Formula	Symmetry	System	Method	Remark	Result
Al3Sc (scandium trialuminide)	Pm-3m	L1_2 structure, uniaxial tension along [210], all other stress components relaxed	DFT (r2SCAN)	-	E_strain at tensile strain ε = 15% 127.8 meV per atom; E_strain at tensile strain ε = 17.5% 158.2 meV per atom; E_strain at tensile strain ε = 18.8% 173.3 meV per atom; E_strain at tensile strain ε = 20% 187.8 meV per atom
hexagonal La2O3	P-3m1	Hf on La's site next to interstitial H, charge -1, spin 1/2, about Cs symmetry, nucleus: La with 7 O at 2.39 to 2.93 Å, with the most spin, mean of 2 alike	PBEsol on HSE06 geometries	a lower, rearranged state exists; the cell is far too small for this state	site spin magnetisation (Voronoi-cell integration) 0.112 electrons
hydroxylated wurtzite ZnO(0001) slab with 5.6 bridging OH per square nanometre	-	etch step *Zn + *OH + HF(g) + HF(g) → *Zn-F + HF(g) + H2O(g) (HF turning OH into H2O, with a second HF as the proton's relay), 1.08 nm² surface cell	RPBE//r²SCAN+rVV10	not checked against measurements; a higher saddle may lie on the way; the polar slab has an unscreened field; the product is barely a minimum; the saddle covers only a later part of the step; the saddle covers only part of the step	transition-state energy relative to the adsorbed products 0.04 eV
Pd2Si	P-62m	Fe2P-type structure, in shear on (01-10) along [0001], other stresses relaxed	DFT (r2SCAN)	past the first instability in r2SCAN	separation of the neighboring palladium atoms pulled apart most when sheared to 10.5% strain 2.990 angstrom; separation of the neighboring palladium atoms pulled apart most when sheared to 14% strain 3.074 angstrom; separation of the neighboring palladium atoms pulled apart most when sheared to 15.8% strain 3.147 angstrom; separation of the neighboring palladium atoms pulled apart most when sheared to 16.7% strain 3.195 angstrom; separation of the neighboring palladium atoms pulled apart most when sheared to 17.5% strain 3.242 angstrom; separation of the neighboring palladium atoms pulled apart most when sheared to 17.9% strain 3.374 angstrom
SiO2(101) (α-cristobalite, single SiOH: 4.9 nm⁻²)	-	C atom (in a molecule with no bond to the surface; bonded to 3 H and N) of intact adsorbed MeNHNH2, surface concentration Γ = 0.61 nm⁻²	HSE06 ΔSCF on r²SCAN+rVV10 geometries	not checked against measurements	core-level C 1s binding-energy shift (relative to C bonded to 3 H and N in gaseous MeNHNH2) 0.31 eV
F/a-HfO2 at 6.7 F atoms nm⁻²	-	surface Hf atom (bonded to 5 O and F, and to N of the adsorbate; 3.4 Å below the adsorbate-free surface's top heavy atom) beside intact adsorbed trisilylamine, surface concentration Γ = 0.84 nm⁻²	r²SCAN ΔSCF on r²SCAN+rVV10 geometries	its lab check passed, but had no case like this; one small patch, and a learned potential made the glass; the surface is metastable, as it has a lower form; less sure for a transition metal in a compound	Hf 4f7/2 relative binding energy (substrate line set to zero) 0.51 eV; initial-state component of the Hf 4f7/2 binding energy shift with respect to the substrate line 0.47 eV; final-state relaxation term in BE(Hf 4f7/2) − BE(substrate Hf 4f7/2) 0.04 eV
C (carbon)	Fd-3m	substitutional Li (Li_{C}), charge 0, spin 3/2, about C3v symmetry, nucleus: C with 4 C at 1.49 to 1.55 Å, 4.16 Å from the atom with the most spin, mean of 3 alike	r²SCAN on HSE06 geometries	in a test radical the isotropic part was over 25% off the all-electron value	¹³C isotropic hyperfine parameter a_iso -4.09 MHz; ¹³C anisotropic hyperfine parameter b (A∥ = a + 2b) 0.89 MHz
polar orthorhombic (Pca21) ZrO2 with La on 3.12% of the cation sites, Sc on 3.12% of the cation sites and compensating vacancies on 1.56% of the O sites	-	stress-free, one quasi-random Zr30LaScO63 cell, single domain, axis 1 the long one and 3 along the polarization as counted from fluorite	DFT-LDA	not checked against measurements	piezoelectric stress coefficient e33 -1.79 C/m2; piezoelectric stress coefficient e31 -1.03 C/m2; piezoelectric stress coefficient e32 -1.85 C/m2; piezoelectric stress coefficient e15 -0.15 C/m2; piezoelectric stress coefficient e24 0.71 C/m2
rutile TiO2 with 1 Ti replaced by Pb and 2 O by F in a supercell of 16 formula units	-	stress-free C2 phase, most stable arrangement tested, ideal rutile frame with a ≤ b, single-domain state at fixed strain and 0 K	DFT-LDA	the same calculation in r2SCAN+rVV10 missed its lab check; the rutile cell can't hold a distortion that may lower it; the gap is narrow, which makes responses unsure; undoped rutile TiO2 comes out much too soft	dielectric constant along c between fields of ±1 MV/cm 171; induced polarisation along the c axis at 1 MV/cm 15.02 μC/cm2; ESD at 1 MV/cm along c 6.82 J/cm³
fourth intermediate in the aqueous cleavage of the Si-N bond of SiF3-NHSiH3 (a cluster model of silicon nitride) by HF2⁻ with NH4⁺	-	3 further explicit waters, etchant at 1 mol/L, its parts already together, associative path; at this point: adduct	ωB97M-V/SMD//B3LYP-D4	-	Wiberg bond order (WBO) of the silicon–nitrogen bond to the leaving group 0.42; intrinsic atomic orbital partial charge on the central silicon atom 1.96 e; IAO partial charge of the leaving nitrogen atom -0.94 e; Wiberg bond index of the newly formed Si–O bond 0.52
amorphous In-Ga-Zn oxide (In:Ga:Zn = 2:1:1)	-	O atom (bonded to 1 In, 1 Ga and 1 Zn; 3.86 Å from the defect) at an O vacancy (charge +2; the missing O was bonded to 1 In and 2 Ga; nearest metals Ga at 1.7 Å, Ga at 2.2 Å, In at 2.3 Å, Zn at 3.1 Å and In at 3.3 Å)	HSE06 on r²SCAN geometries	such values missed their lab check; a learned potential made the glass; includes a lasting rearrangement of the glass	¹⁷O quadrupolar coupling constant C_Q 4.63 MHz
vacuum-separated Hf0.5Zr0.5O2 (011) slab containing 4 cation planes and constructed from the non-centrosymmetric orthorhombic structure (space group Pca2_1)	-	polar axis c, Hf and Zr in alternate planes, 1×2 cell, with 1 × (O²⁻ added on the positive face and O²⁻ taken off on the negative face) per 75 Å² cell, faces named by its polarization as cut	LDA on r²SCAN+rVV10 geometries	not checked against measurements; the film left that phase as it relaxed, and what it became depends on the search; the bare film is only metastable	reaction energy per pair of charges placed on the surfaces, relative to the clean slab (negative if favourable) -3.098 eV